DFT results

La2SeF2Cl2 in R-3m, ε_[1-100] = +2.4%, uniaxial / rVV10 / lowest optical phonon at the zone centre (negative if imaginary) 53.69 cm⁻¹
LaMn2SbAs in Cmcm / r2SCAN meta-GGA (remark: doubtful) / lowest optical phonon at the zone centre (negative if imaginary) 63.26 cm⁻¹
BeZn2STe2 in P6_3mc, (11-20) plane strained biaxially by -3% / HSE06 hybrid DFT / lowest optical phonon at the zone centre (negative if imaginary) 27.87 cm⁻¹
HgSnSe in Cmme / DFT-LDA / lowest optical phonon at the zone centre (negative if imaginary) -29.22 cm⁻¹
In6P5As in Pmm2 / GFN1-xTB (tight binding) / lowest optical phonon at the zone centre (negative if imaginary) 35.07 cm⁻¹
MgY3C in Pm-3m, ε_[110] = +1%, uniaxial / SevenNet-0 (machine-learned potential) / lowest optical phonon at the zone centre (negative if imaginary) 95.74 cm⁻¹
Sc4SiSe3 in I4/mmm, ε_[100] = -2%, uniaxial / r2SCAN meta-GGA / lowest optical phonon at the zone centre (negative if imaginary) 100.5 cm⁻¹
Ag2CdSiS4 in Pmn2_1, +1.6% equibiaxial strain in (010), other strain components zero / r2SCAN meta-GGA / lowest optical phonon at the zone centre (negative if imaginary) 33.90 cm⁻¹
SrNi3 in R-3m / r2SCAN meta-GGA / lowest optical phonon at the zone centre (negative if imaginary) 64.43 cm⁻¹
K2CdSnBi2 in P3m1 / DFT (PBEsol) / lowest optical phonon at the zone centre (negative if imaginary) 17.31 cm⁻¹
Bi2O2S in Pnnm / BEEF-vdW / lowest optical phonon at the zone centre (negative if imaginary) 21.60 cm⁻¹
In6N5As in P31m / DFT (PBEsol) / lowest optical phonon at the zone centre (negative if imaginary) 69.82 cm⁻¹
ScV3B8 in P6/mmm / DFT (PBEsol) / lowest optical phonon at the zone centre (negative if imaginary) 175.5 cm⁻¹ / resistivity from phonons at 300 K (in the basal plane) 10.08 μΩ cm / resistivity from phonons at 300 K (along c) 16.59 μΩ cm / electron-phonon coupling constant λ 0.240 / electrons' mean free path at 300 K 12.11 nm
Co3ZnC in Pm-3m / MACE-MPA-0 (machine-learned potential) / lowest optical phonon at the zone centre (negative if imaginary) 126.2 cm⁻¹
Mn in R-3m / MEAM (force field) / lowest optical phonon at the zone centre (negative if imaginary) 77.70 cm⁻¹
B6PAs3Sb2 in P3m1 / PET-OMat-S (machine-learned potential) / lowest optical phonon at the zone centre (negative if imaginary) 64.72 cm⁻¹ / mean lattice thermal conductivity at 300 K 180.0 W/(m K) / lattice thermal conductivity across the c axis at 300 K 237.4 W/(m K) / lattice thermal conductivity along the c axis at 300 K 65.28 W/(m K) / mean lattice thermal conductivity at 300 K with a single isotope of each element 204.0 W/(m K)
CaMo2O5 in Pmmn, cell parameters taken from CaV2O5 / r2SCAN meta-GGA / lowest optical phonon at the zone centre (negative if imaginary) -132.5 cm⁻¹
Mg2Pb3S3Se2 in R-3m, +2% biaxial strain in the (10-10) plane / r2SCAN meta-GGA / lowest optical phonon at the zone centre (negative if imaginary) 28.58 cm⁻¹
Cd3HgSe4 in I-42m / Stillinger-Weber (force field) / lowest optical phonon at the zone centre (negative if imaginary) 85.99 cm⁻¹
AuAsTe4 in C2/m, ε_[100] = -1.5%, uniaxial / MACE-MPA-0 (machine-learned potential) / lowest optical phonon at the zone centre (negative if imaginary) -36.08 cm⁻¹
Ag2HgGeS3Te in Cm, (001) plane strained biaxially by +1.5% / DFT (PBEsol) / lowest optical phonon at the zone centre (negative if imaginary) 21.09 cm⁻¹
BiSb3STe5 in Pm, uniaxial [001] strain of +2.4%, laterally clamped / rVV10 (remark: doubtful: differences from other cells or methods may come from unequal k-meshes, smearings or other settings) / lowest optical phonon at the zone centre (negative if imaginary) 30.67 cm⁻¹
Sn2S2SeTe in P3m1 / r²SCAN+rVV10 / lowest optical phonon at the zone centre (negative if imaginary) 22.82 cm⁻¹
Ba2Cu2CoO2S2 in I4/mmm, at 3 GPa / DFT (PBEsol) / lowest optical phonon at the zone centre (negative if imaginary) 81.77 cm⁻¹
γ′-Ni3Al in Pm-3m, +2.4% biaxial strain in the (110) plane / EAM (force field) / lowest optical phonon at the zone centre (negative if imaginary) 201.7 cm⁻¹
anatase-type ZrO2, (110) plane strained biaxially by -1.2% / DFT (PBEsol) / lowest optical phonon at the zone centre (negative if imaginary) 112.2 cm⁻¹ / mean lattice thermal conductivity at 300 K 13.65 W/(m K) / lattice thermal conductivity across the c axis at 300 K 16.51 W/(m K) / lattice thermal conductivity along the c axis at 300 K 7.927 W/(m K) / mean lattice thermal conductivity at 300 K with a single isotope of each element 13.79 W/(m K); vs expt.: unstrained ZrO2 (phase not stated): thermal conductivity = 0.0209 W/(cm K), thermal conductivity = 0.0195 W/(cm K) (ceramic, 298 K), thermal conductivity = 2.1 W/(m K) (ceramic, 298 K)
MgZnSeS in P1, (001) plane strained biaxially by -2.4% / r2SCAN meta-GGA / lowest optical phonon at the zone centre (negative if imaginary) 55.15 cm⁻¹ / mean electronic relative permittivity 5.197 / long-wavelength refractive index (mean over directions) 2.280
Mn4Co4BiSb3 in P-43m, cell parameters taken from Mn4Rh4BiSb3 / PET-OMat-S (machine-learned potential) / lowest optical phonon at the zone centre (negative if imaginary) 69.52 cm⁻¹
Eu4Pt in P2/m / DFT (PBEsol) / lowest optical phonon at the zone centre (negative if imaginary) 36.88 cm⁻¹
CsVOBr3Cl in P1 / r²SCAN+rVV10 / lowest optical phonon at the zone centre (negative if imaginary) 54.09 cm⁻¹
Ca2CoO3 in P-3m1 / rigid-ion Morse (force field) / lowest optical phonon at the zone centre (negative if imaginary) 97.87 cm⁻¹
Zr2IrNi3 in R-3m / SevenNet-0 (machine-learned potential) / lowest optical phonon at the zone centre (negative if imaginary) 65.90 cm⁻¹